PdK2P2(110) surface [No. 63]; r²SCAN+rVV10; work function φ: 1.85 eV